{"compound": "formation of solid TiSi2 from TiBr4(g), 2 SiCl4(g) and 6 H2(g) with release of 4 HBr(g) and 8 HCl(g)", "method": "RPBE//rev-vdW-DF2", "remark": "this method missed its lab check, putting depositions too far uphill", "ΔE_elec of reaction [eV]": 8.69, "ΔG at 200 °C with each gas at 1 bar [eV]": 6.36, "ΔG at 300 °C with each gas at 1 bar [eV]": 5.88, "ΔG at 400 °C with each gas at 1 bar [eV]": 5.40}
{"compound": "the transition state in the aqueous cleavage of the Si-O bond of Si(CH3)2(OH)-OSi(OH)3 (a cluster model of a low-k organosilicate) by H3PO4", "system": "3 further explicit waters, etchant at 1 mol/L, direct path with no adduct; at this point: Si-O forms, Si-O breaks and 2 H transfers", "method": "ωB97M-V/SMD//B3LYP-D4", "Si-O WBO (bond to leaving group)": 0.40, "IAO charge on the central Si atom [e]": 1.66, "q_IAO(leaving O) [e]": -0.94, "WBI(Si–O, forming)": 0.39}
{"compound": "(101) surface of α-cristobalite SiO2 with a single-silanol density of 4.9 nm⁻²", "system": "C atom (in a molecule with no bond to the surface; bonded to H, 2 C and Co; one of 5 alike) of intact adsorbed CoCp(CO)2, coverage 0.61 per nm²", "method": "PBEsol ΔSCF on r2SCAN+rVV10 geometries", "remark": "not checked against measurements", "core-level C 1s binding-energy shift (relative to C bonded to H, 2 C and Co in gaseous CoCp(CO)2) [eV]": -0.07}
{"compound": "low-density amorphous structure of InGaZnO4 at 4.75 grams per cubic centimetre", "system": "O atom (bonded to 3 In at 2.09 to 2.14 Å), defect-free, quenched sample 8", "method": "r2SCAN with semicore states", "remark": "such values missed their lab check; a learned potential made the glass", "oxygen-17 quadrupolar coupling C_Q [MHz]": 5.51}
{"compound": "isolated neutral Al–Ta diatomic system", "system": "lowest electronic state found, positive if the Ta end is positive", "method": "scalar-relativistic r2SCAN", "electric dipole moment at an internuclear distance of 0.25 Å [D]": 1.28, "electric dipole moment at an internuclear distance of 0.3 Å [D]": -0.05, "electric dipole moment at an internuclear distance of 0.35 Å [D]": -0.60, "electric dipole moment at an internuclear distance of 0.4 Å [D]": -1.35, "electric dipole moment at an internuclear distance of 0.45 Å [D]": 1.62, "electric dipole moment at an internuclear distance of 0.5 Å [D]": 1.61}
{"compound": "180-degree domain wall lying in (010) in ferroelectric Pca21 Hf0.500Zr0.500O2", "system": "with the tetragonal pattern kept and the polar layers in register, one random arrangement of 216 sites", "method": "r2SCAN+rVV10", "average hafnium bond length within a domain [Å]": 2.145, "average zirconium bond length within a domain [Å]": 2.158, "average bond length of Hf at the domain wall [Å]": 2.162, "average bond length of Zr at the domain wall [Å]": 2.177}
{"compound": "W(110) (clean surface)", "system": "Cl atom (in ClMo; bonded to Mo, and to 2 W of the surface) of the adsorbed product of the step MoCl3* → MoCl2* + Cl* (earlier: MoCl5 dissociates at its bond to Cl, then the fragment gives Cl to the face), coverage 0.88 per nm²", "method": "r2SCAN ΔSCF on r2SCAN+rVV10 geometries", "remark": "its lab check passed, but had no case like this; one Cl had left the Mo atom beforehand, which the equation doesn't show; the product may have lower forms", "Fermi-referenced Cl 2p3/2 XPS binding energy calibrated to a single measured peak [eV]": 198.82}
{"compound": "bare Ru(0001)", "system": "O atom (in C4CrO4; bonded to C; one of 2 alike) of reacted Cr(CO)6 (split into C4CrO4 (on Ru) and 2 × CO (on Ru)), coverage 0.99 per nm²", "method": "PBEsol ΔSCF on r2SCAN+rVV10 geometries", "remark": "its lab check passed, but had no case like this; other products may be lower; a charge-transfer final state, so the main line may lie higher", "Fermi-referenced O 1s XPS binding energy calibrated to a single measured peak [eV]": 531.82}
{"compound": "adsorbed CHF3 on Rh(111)", "method": "detailed balance with unit sticking on rev-vdW-DF2", "remark": "this method missed its lab check on binding energies", "common logarithm of the desorption rate coefficient k_des in s⁻¹ at 200 °C": 13.3, "common logarithm of the desorption rate coefficient k_des in s⁻¹ at 300 °C": 13.5, "common logarithm of the desorption rate coefficient k_des in s⁻¹ at 400 °C": 13.5}
{"compound": "Si(100)-(2×1), with one H on each dimer atom", "system": "reaction Si-H* + MoCl5 → Si-MoCl4* + HCl at a full inhibitor layer of butylphosphonic acid (bound by BuPO3H2 + H* → PC4H10O3* + H2; 5.1 per nm²), 1.18 nm² cell, gas at 10 Pa", "method": "transition-state theory on HSE06-D3(BJ)//r2SCAN+rVV10", "remark": "not checked against measurements; a surface atom is drawn up, over an unknown barrier; from a constrained structure, not a true saddle; its electronic state is in doubt; other bonds change too; the final products' energy is unknown; with estimated vibrations", "log10 of the net turnover frequency in s⁻¹ at 250 °C, neglecting competing reactions": -31.8, "log10 of the net turnover frequency in s⁻¹ at 400 °C, neglecting competing reactions": -24.8, "log10 of the net turnover frequency in s⁻¹ at 550 °C, neglecting competing reactions": -20.2}
{"compound": "germanium-doped tetragonal ZrO2 (P42/nmc) with 3.12% of cation sites taken by Ge and 1.56% of O sites empty without charge compensation", "system": "stress-free, one quasi-random Zr31GeO63 cell", "method": "LDA", "remark": "the same calculation in r2SCAN+rVV10 missed its lab check", "relative energy with respect to the ferroelectric Pca2_1 phase [meV per formula unit]": -7.8}
{"compound": "Zr2NiP2 (zirconium nickel phosphide)", "space_group": "P63/mmc, #194", "system": "r2SCAN structure", "method": "LAK + Boltzmann transport with a constant mean free path", "remark": "not checked against measurements", "transverse ordinary magnetoresistance Δρ/ρ_0 (three-axis mean, B × mean free path = 100 T·nm) [%]": 2.9, "transverse ordinary magnetoresistance Δρ/ρ_0 (three-axis mean, B × mean free path = 1000 T·nm) [%]": 80, "orbital contribution to the longitudinal magnetoresistance at Bλ = 100 T nm, averaged over x, y and z [%]": 1.2, "orbital contribution to the longitudinal magnetoresistance at Bλ = 1000 T nm, averaged over x, y and z [%]": 14}
{"compound": "θ-TaN(0001), with a full layer of NH in the places of the next N", "system": "Cl atom (in Cl3Hf; bonded to Hf; accepting an H bond from N; one of 3 alike) of the adsorbed product of the step N-H* + HfCl4 → N-HfCl3* + HCl, coverage 1.12 per nm²", "method": "RPBE ΔSCF on r2SCAN+rVV10 geometries", "remark": "not checked against measurements; an idealized termination; the slab is probably too thin, so it may be 0.4 eV off; the product may have lower forms", "Cl 2p3/2 core-level shift (CLS) from Cl bound to Hf in gas-phase HfCl4 after conversion to the vacuum scale by adding the adsorbate-free surface's work function [eV]": -5.21}
{"compound": "In2O3 with an amorphous structure", "system": "O atom (bonded to 4 In at 2.08 to 2.21 Å), defect-free, quenched sample 2", "method": "r2SCAN with semicore states", "remark": "such values missed their lab check; a learned potential made the glass", "oxygen-17 quadrupolar coupling C_Q [MHz]": 2.93}
{"compound": "clean a-Al2O3 surface", "system": "MoOCl4 adsorbed, 1.11 nm² cell", "method": "transition-state theory on ωB97M-V//r2SCAN+rVV10", "remark": "not checked against measurements; one patch of a glass that a learned potential made; the adsorbed molecule has a nearly broken bond", "Arrhenius activation energy E_a,des for desorption of the intact molecule, T = 250 °C [eV]": 2.30, "150 °C rate constant for desorption as the intact molecule, as log10(k/s⁻¹)": -9.8, "250 °C rate constant for desorption as the intact molecule, as log10(k/s⁻¹)": -4.6, "350 °C rate constant for desorption as the intact molecule, as log10(k/s⁻¹)": -1.0, "450 °C rate constant for desorption as the intact molecule, as log10(k/s⁻¹)": 1.5}
{"compound": "reaction dmbd* → CH3C(CH2)C(CH2)CH2* + H* on Al-terminated RuAl(100)", "system": "dmbd: 2,3-dimethylbutadiene", "method": "rev-vdW-DF2", "remark": "this method missed its lab check", "activation barrier relative to the adsorbed reactant [eV]": 1.35, "TS energy vs. gas-phase reactant [eV]": -0.65}